Simulation summary

a fit to the RPA's screening (on r2SCAN's bands) gives β-aluminium titanate an inverse range of the screening of 1.41 Å⁻¹.
a fit to the RPA's screening (on r2SCAN's bands) predicts that AgHgS (space group C2/m, #12) has an inverse range of the screening of 1.25 Å⁻¹.
a fit to the RPA's screening (on r2SCAN's bands) predicts that Zn2SiS4 (space group I-42m, #121) has an inverse range of the screening of 1.28 Å⁻¹.
a fit to the RPA's screening (on r2SCAN's bands) gives potassium metazirconate (K2ZrO3) (space group Pnma, #62) an inverse range of the screening of 1.35 Å⁻¹.